First-principles data

r2SCAN meta-GGA run on BiSc5 (Cmmm) finished: DOS within ~0.2 eV of E_F = 1.528 states/eV per atom
DFT-LDA run on Ni2HfSi2 (I4/mmm), Ag(Ni), 1 in every 10 substituted (remark: doubtful: it includes the strain energy of another functional's geometry) finished: substitution energy = 2.11 eV
r2SCAN meta-GGA run on ZnCoY2 (Fm-3m), Cu(Co), 1 in every 8 substituted finished: substitution energy = -0.73 eV
r2SCAN+rVV10 run on ordered Mg0.5Cd0.5S (Pmc2_1) finished: atomic volume = 23.7 A^3/atom